Simulation summary

Task: estimate the r2SCAN meta-GGA result for the (10-11) surface of In<sub>2</sub>CaP<sub>2</sub> (P6<sub>3</sub>/mmc, hexagonal) (top layer a half layer of CaIn<sub>2</sub>, then In).
Answer: outer atoms move out from slab middle (In) -0.46 Å and outer atoms move out from slab middle (Ca) -0.26 Å

Task: estimate the r2SCAN with HSE06 band edges result for Sb vacancy in IrSbP (P21/c).
Answer: emission width at 300 K (hole capture at charge -1) 0.20 eV

Task: estimate the r2SCAN with HSE06 band edges result for Si on Al's site in Ga2AlN3 (Imm2).
Answer: transition level above valence band (+1/0) 3.73 eV and transition level below conduction band (+1/0) 0.04 eV

Q: What does r2SCAN with HSE06 band edges give for O-site N (N<sub>O</sub>) in Li<sub>2</sub>W<sub>2</sub>O<sub>7</sub> (lithium ditungstate) (P-1, triclinic) (2i, frac. coords. 0.05 0.11 0.63, growth conditions minimizing the defect's E<sub>form</sub>)?
A: The formation energy with Fermi level in mid gap is 3.08 eV.